Task: estimate the DD-RSH-CAM result for a K interstitial in zinc-blende ZnS.
Answer: distance from the K atom to its nearest neighbour, Zn (charge +1) 2.62 Å and distance from the K atom to its nearest neighbour, S (charge 0) 2.65 Å